{"compound": "Co₃FeNi₄", "space_group": "R3m", "system": "(112̄0) surface plane, t_film = 6.1 Å", "method": "PBEsol", "E_surf [J/m²]": 2.8}
{"compound": "CoMgPd₆", "space_group": "P4/mmm", "system": "Ni dopant on a Pd site (next to 4 Mg and 8 Pd), sublattice concentration 1/24", "method": "PBEsol+SOC", "average DOS within approximately ±0.4 eV of the Fermi level [states/eV per atom]": 1.127, "net μ_spin per cell [μB]": 13.35, "largest local spin magnetic moment μ_spin [μB]": 2.014, "max. abs. orbital moment on a single atom [μB]": 0.095}
{"compound": "CrI3", "space_group": "P-31m", "system": "neutral I vacancy, 24-atom cell, Cr-rich", "method": "rVV10", "formation enthalpy [eV]": 1.1}
{"compound": "ordered CdS₀.₂Te₀.₈", "space_group": "I4̄m2", "system": "neutral native Te interstitial, 30-atom supercell, elemental reference states", "method": "r2SCAN", "formation enthalpy [eV]": 1.9}
{"compound": "La2Ru3RhGe4", "space_group": "P-4m2", "system": "neutral La interstitial, 30-atom cell", "method": "PBEsol", "average DOS within approximately ±0.4 eV of the Fermi level [states/eV per atom]": 0.467}
{"compound": "FeGa₃Ge₂La₃", "space_group": "P31m", "system": "neutral Ga-on-Ge antisite defect, calculated in a cell of 27 atoms", "method": "HSE06", "average DOS within approximately ±0.4 eV of the Fermi level [states/eV per atom]": 0.432}
{"compound": "strontium tin oxide (SrSnO₃)", "space_group": "P2₁/m", "system": "P dopant on an O site (site 2 of 3), sublattice concentration 1/18", "experimental value": "SrSnO3 (Pnma): optical gap 3.88 eV (298 K, direct allowed transition, undoped, UV-visible absorption)", "method": "MS-B86bl", "computed widest gap in the density of states around EF [eV]": 0.904, "computed energy gap between occupied and unoccupied states [eV]": 0.904}
{"compound": "Cu₄Ir₃Pt", "space_group": "C2/m", "method": "PET-OMAD-S (machine-learned potential)", "Voigt–Reuss–Hill shear modulus [GPa]": 91.05, "Young's modulus (Voigt–Reuss–Hill average) [GPa]": 242.1, "VRH Poisson's ratio": 0.329}